Computed values

crystal  symmetry  functional  energy of formation [eV/atom]
Ba4GaO8Ta  Cmmm  hybrid DFT (HSE06)  -2.8
Na3Sr3Zn  Imm2  DFT (r2SCAN)  0.0
LuMoO4  P2/c  DFT (r2SCAN)  -2.9
OSc3Zr  C2/m  DFT (r2SCAN)  -1.2
Mo5Ta6Ti  P4/mmm  r²SCAN+rVV10  -0.1
AlSi3W2  P4mm  DFT (r2SCAN)  -0.3
Ag3O4Sb  C2221  DFT (r2SCAN)  -0.8
O4RuY  P21/c  DFT (r2SCAN)  -2.3